H2 adsorbed on Al-terminated θ-CuAl2(001) precovered with 21.9 H per nm² (1.46 nm² cell) was studied in rev-vdW-DF2 (remark: a stray imaginary mode, so a lower structure may lie near), where its H–H bond distance in the adsorbate equals 0.75 Å.
Within r2SCAN on HSE06 geometries, a W atom occupying a Hf lattice site neighboring a Sn atom occupying a Hf lattice site (W<sub>Hf</sub>–Sn<sub>Hf</sub>) in monoclinic HfO<sub>2</sub> (space group P2<sub>1</sub>/c) (charge 0, spin 1, about C1 symmetry, nucleus: Sn with 7 O at 2.03 to 2.35 Å, part of the defect, 3.41 Å from the atom with the most spin) is found to have a net spin within the atom's Voronoi cell of 0.017 electrons.
Within PBEsol, non-polar orthorhombic (Pbcn) ZrO2 with N on 3.12% of the anion sites and Cl on 3.12% of the anion sites (Zr<sub>32</sub>O<sub>60</sub>N<sub>2</sub>Cl<sub>2</sub> supercell, zero stress) (remark: not checked against measurements) is found to have an energy difference from the polar Pca2_1 phase, E − E(Pca2_1) of 65.8 meV per formula unit.
Within ωB97M(2) with measured sublimation enthalpies and rev-vdW-DF2's formation energy of the solid, the reaction Ni(dmap)2(g) + Si2H6(g) → NiSi2(s) + Hdmap(g) + CH3N(CH3)CH2C(CH3)O(g) + 3 H2(g) (Hdmap: 1-dimethylamino-2-propanol, dmap: 1-dimethylamino-2-propoxide) (remark: the same calculation in ωB97M-V missed its lab check) is found to have a heat of reaction at 298 K (ΔH) of -0.74 eV.